Computed values

When the splitting of adsorbed Si2Cl6 into adsorbed SiCl2SiCl3 and one chlorine adatom on the silicon-terminated (210) face of TiSi (axis lengths b < c < a) is calculated with optB88-vdW//rev-vdW-DF2 (remark: not checked against measurements), the reaction energy for separately adsorbed reactants and products is -1.79 eV.
When a pseudomorphically strained Pd thin film on an adsorbate-free W-terminated WC(0001) substrate is calculated with rev-vdW-DF2 (remark: the same calculation in r2SCAN+rVV10 missed its lab check on wetting), the differential formation energy per atom of monolayer 1, unstrained bulk metal reference (wetting if negative) is -0.92 eV, the layer-resolved formation energy per atom, ML 2, relative to unstrained bulk metal is -0.11 eV, the layer-resolved formation energy per atom, ML 3, relative to unstrained bulk metal is 0.19 eV, the first-monolayer wetting energy per unit area relative to the bulk metal (negative = wetting) is -2.01 J m-2 and the per-atom atomization energy of the first adsorbed monolayer, to free atoms and the bare substrate is 4.94 eV.
We ran B2GP-PLYP-D3(BJ)//ωB97X-D3(BJ) on the gas-phase dissociative ionization e⁻ + BCl3(NMe3) → BCl3 + NMe3⁺ + 2 e⁻ (remark: not checked against measurements) and found that its thermodynamic threshold (T = 0 K) is 9.04 eV.
We ran r2SCAN on the recoil ejection of SiCl from the surface of H-terminated Si(100)-(2×1) (initially one H per dimer atom) with 6.8 H atoms per nm² replaced by Cl (surface-normal impulse toward the vacuum on all of SiCl, linked to the slab by 3 Si–Si bonds, its Si located 1.94 Å below the uppermost atom, 1.18 nm² cell at 0 K) and found that its mean length of its Si-Si bonds to the surface (before the kick) is 2.37 Å, its Si-Cl bond length within the group (before the kick) is 2.06 Å and its group Bader charge q_Bader before recoil is -0.05 e.
When the reaction RuCp2* → Ru(cyclo[CCHCHCHCH])(Cp)* + H* on Ru(0001) precovered with 7.5 H per nm² (surface cell area 1.59 nm²) is calculated with rev-vdW-DF2 (remark: this method missed its lab check on clean surfaces' barriers), the activation barrier relative to the adsorbed reactant is 0.20 eV and the TS energy shift, covered minus clean surface, gas-referenced is 0.03 eV.
We ran harmonic transition-state theory on optB88-vdW//rev-vdW-DF2 on the surface reaction Al(N(CH3)2)3I(ads) → Al(N(CH3)2)3(ads) + I(ads) on Al3Ti(110) with Al termination (remark: the same calculation in rev-vdW-DF2 missed its lab check on barriers) and found that its log10(kf/s⁻¹) at 200 °C is 6.6, its log10(kf/s⁻¹) at 300 °C is 7.9, its log10(kf/s⁻¹) at 400 °C is 8.8 and its common logarithm of the rate constant of the back reaction in s⁻¹ per site, at 300 °C and unit coverages is 3.0.
We ran transition-state theory on r2SCAN+rVV10 on MoO2Cl2 adsorbed on a full inhibitor layer of tris(dimethylamino)(methyl)silane (bound by SiMe(NMe2)3 + H* → SiC5H15N2* + C2H7N; 1.4 per nm²), less one molecule per cell, on a-SiO2 slab with 4.1 surface OH per nm² (1.45 nm² periodic slab, gas held at 10 Pa) (remark: not checked against measurements; one patch of a glass that a learned potential made; the slab has a lower form; with estimated vibrations) and found that its log10 of the fractional coverage of physisorbed or chemisorbed intact molecules in equilibrium with the gas at 400 °C, not counting reactions is -7.3.
When gaseous cyclo[CH(SiCl3)CHCHCHCH] (partial pressure 10 Pa in 100 Pa of N2) is calculated with unimolecular rate theory on CCSD(T)//PBE0-D3(BJ) (remark: the same calculation in ωB97M-V missed its lab check on main-group rates; faster routes may be missing), the log10 of an upper bound on the total one-step unimolecular decomposition rate in s⁻¹ at 100 °C is -24.9, the log10 of an upper bound on the total one-step unimolecular decomposition rate in s⁻¹ at 200 °C is -15.4, the log10 of an upper bound on the total one-step unimolecular decomposition rate in s⁻¹ at 300 °C is -9.3, the log10 of an upper bound on the total one-step unimolecular decomposition rate in s⁻¹ at 400 °C is -4.9 and the temperature giving an upper bound of 0.01 s⁻¹ on the total first-order rate constant for one-step unimolecular decomposition is 490 °C.
We ran rev-vdW-DF2 on the reaction BH2* → BH* + H* on Co(0001) and found that its d(B–H) at the transition state for the bond being cleaved is 1.88 Å, its transition-state imaginary-mode wavenumber with immobile slab atoms, sign dropped is 585 cm^-1, its net Bader charge of the adsorbate at the transition state is -0.16 e and its change in forward activation energy on including zero-point energy is -0.07 eV.
When the etch step HCl(g) → Cl (on 1 Ga) + H (on 1 O) (HCl splitting its H-Cl bond, starting over Zn and O) on amorphous InGaZnO4 surface bearing 6.9 OH per square nanometre (1.16 nm² surface cell) is calculated with r2SCAN+rVV10 (remark: not checked against measurements; one patch of a glass that a learned potential made; the surface is metastable, as it has a lower form), the reaction energy ΔEr from the isolated reactants to the product is -1.16 eV.
We ran PBE0-D3(BJ)//ωB97X-D3(BJ) on the gas-phase protolysis MoCp(CO)2(NO) + HI → MoI(CO)2(NO) + CpH (remark: the same calculation in ωB97M-V missed its lab check on transition metals' reaction enthalpies) and found that its reaction enthalpy ΔHr (298 K) is 88.9 kJ/mol.
When the etch step (*N)2(*NH)Hf(NH2) + HF(g) + H2O(g) → (*N)2(*NH)HfF + H2O(g) + NH3(g) (HF replacing NH2, with H2O as the proton's relay; Hf in place of the reacting Si atom; the site also has a dative bond to *NH) on β-Si3N4(0001) with 6.0 NH2 and 6.0 NH per nm² (1.50 nm² cell) is calculated with HSE06-D3(BJ)//r2SCAN+rVV10 (remark: not checked against measurements), the relative energy of the separated products (separated reactants = 0) is -1.30 eV, the energy change on forming the adsorbed products from the separated reactants is -2.21 eV and the ΔE for desorbing both volatile reaction products is 0.91 eV.